Computed values

- alpha-quartz SiO2 (P3221), B on Si's site next to Ge on Si's site, net spin 1 μB at charge 0 and 0 μB at charge -1: DD-r²SCAN (remark: one vibration describes it poorly; such values missed their lab check) Huang–Rhys factor on the q = 0 potential energy surface, starting from the q = -1 structure 55, effective mode energy in charge state 0, one-dimensional 0/-1 configuration coordinate 27 meV, Huang–Rhys factor on the q = -1 potential energy surface, starting from the q = 0 structure 38, effective mode energy in charge state -1, one-dimensional 0/-1 configuration coordinate 62 meV, PL band width W(0 K) for electron capture by the 0 state 0.60 eV